First-principles data

tetragonal MgTi₄Co₅ [P4/mmm, #123] / r²SCAN / C11: 256 GPa / C12: 83.0 GPa / C13: 70.2 GPa / C33: 212 GPa / C44: 86.1 GPa / C66: 92.4 GPa
α-palladium(II) chloride [Pnnm, #58] / r²SCAN+rVV10 / C11: 23.0 GPa / C12: 11.8 GPa / C13: 11.0 GPa / C22: 23.1 GPa / C23: 17.7 GPa / C33: 125 GPa
orthorhombic La₂InSe [Cmcm, #63] / r²SCAN+rVV10 / C44: 21.6 GPa / C55: 61.8 GPa / C66: 22.5 GPa
orthorhombic CaRu₂GaC [Cmcm, #63] / r²SCAN / C44: 46.8 GPa / C55: 63.6 GPa / C66: 48.1 GPa
orthorhombic Na₃Ca₂TaO₆ [Fddd, #70] / r²SCAN / C44: 66.4 GPa / C55: 49.2 GPa / C66: 72.6 GPa
monoclinic Ba₃Mg₇Ge₄ [C2/m, #12] / r²SCAN / C46: -7.2 GPa
tetragonal Nb₃Cu [P4/nmm, #129] / r²SCAN / C11: 247 GPa / C12: 141 GPa / C13: 126 GPa / C33: 279 GPa / C44: 22.8 GPa / C66: 46.8 GPa
C7H4OCl2 [P21] / r²SCAN+rVV10 / C11: 16.5 GPa / C12: 7.7 GPa / C13: 7.6 GPa / C22: 32.2 GPa / C23: 14.1 GPa / C33: 17.2 GPa
orthorhombic LaPtAl₄ [Cmcm, #63] / r²SCAN / C11: 187 GPa / C12: 42.3 GPa / C13: 72.1 GPa / C22: 166 GPa / C23: 45.2 GPa / C33: 151 GPa
triclinic BaZnCo₂F₈ [P1̄, #2] / r²SCAN+U / C45: 6.2 GPa / C46: 2.3 GPa / C56: 6.4 GPa
monoclinic LaMnZn₁₁ [C2/m, #12] / r²SCAN / C46: 1.4 GPa
tetragonal MgRh₄Al₃ [P4/mmm, #123] / r²SCAN / C11: 346 GPa / C12: 119 GPa / C13: 115 GPa / C33: 338 GPa / C44: 114 GPa / C66: 116 GPa
orthorhombic NdCuGe₂ [Cmcm, #63] / r²SCAN / C11: 132 GPa / C12: 61.3 GPa / C13: 64.2 GPa / C22: 178 GPa / C23: 80.6 GPa / C33: 133 GPa
Sr2Y3Te6 [C2/m] / r²SCAN+rVV10 / C44: 31.5 GPa / C55: 32.2 GPa / C66: 26.2 GPa / C15: -14.4 GPa / C25: 12.6 GPa / C35: -0.8 GPa
orthorhombic ordered Hf₀.₅Zr₀.₅Cr₂ [F222, #22] / r²SCAN / C11: 148 GPa / C12: 49.0 GPa / C13: 21.0 GPa / C22: 152 GPa / C23: 18.7 GPa / C33: 154 GPa
monoclinic Na₃Nd(BO₃)₂ [P2₁/c, #14] / r²SCAN / C44: 35.3 GPa / C55: 27.9 GPa / C66: 21.2 GPa / C15: -14.5 GPa / C25: -5.0 GPa / C35: -7.2 GPa